First-principles data

* cubic ReO3, N-for-O substitution, with 2.08% nitrogen: SOGGA density of states within about 0.4 eV of the Fermi energy 0.213 states/eV per atom
* MnS6F2 (C2/m), 2D sheet, 2-layer stack: HSE06+D3 (remark: not the ground state) electron affinity (EA) 3.6 eV
* Ta2WMoO11 (R3m), sheet, 2 layers: r²SCAN+rVV10 CBM effective mass 0.61 m0
* HfTiV8Si6 (C2), neutral missing Si atom (10-fold site), periodic cell with 32 atoms: r²SCAN+D3(BJ)-ATM density of states within about 0.4 eV of the Fermi energy 0.778 states/eV per atom
* MgSiO3 post-perovskite: GGA-PBEsol ΔE_f -2.7 eV atom⁻¹; vs measured: MgSiO3 (phase not stated): formation enthalpy = -370.2 kcal/mol (298 K)
* TiS3 (Cmcm), 2D sheet, 3-layer stack: r²SCAN+D3(BJ) valence band maximum below the vacuum level 5.5 eV
* La2Pd2Te (P4/mbm): MACE-MPA-0 (machine-learned potential) ΔE_f -1.0 eV atom⁻¹
* Pd6InBi2, film, in (10-10) orientation,, roughly 13 angstroms thick, using the ordered phase's crystallographic axes, outermost palladium atoms replaced by zinc: r2SCAN meta-GGA density of states within about 0.2 eV of the Fermi energy 0.350 states/eV per atom